formula	symmetry	method	mean atomic volume [A^3/atom]
CoMnNiPt	Pmm2	PBEsol	12.1
AgO3Sc	Pm-3m	WC	12.5